First-principles data

Calculations on an O atom (bonded to 1 In, 1 Ga and 2 Zn at 1.85 to 2.45 Å) in InGaZnO4 (amorphous, quench rate = 270 K/ps) (undefected host, quenched structure no. 3) with r2SCAN with semicore states (remark: such values missed their lab check; a learned potential made the glass) yield a quadrupole coupling C_Q of ¹⁷O of 2.48 MHz.